DFT results

Compound; Space group; Theory; Result
W2MoSe2S4; #156; r2SCAN+rVV10; "mean Bader basin volume (W) 13.3 Å³; mean Bader basin volume (Mo) 12.6 Å³; mean Bader basin volume (Se) 22.9 Å³; mean Bader basin volume (S) 22.6 Å³"
Ba2BiV2O7(PO4); #14; DFT-r2SCAN; "nearest neighbours (P–O) 1.51 Å; nearest neighbours (V–O) 1.66 Å; nearest neighbours (Bi–O) 2.27 Å; nearest neighbours (Ba–O) 2.77 Å"
IrAsTe; P213; DFT-r2SCAN; mean electron mass 1.10 electron masses
KPaS3; R-3; r2SCAN+rVV10 shifted to the HSE06 gap; "onset of direct absorption at 1 per μm 3.04 eV; calculated onset above band gap 0.11 eV; onset of direct absorption at 10 per μm 3.23 eV; direct absorption at 589 nm 0.00 per μm; efficiency of an ideal solar cell 0.5 μm thick by direct absorption 4.1 %"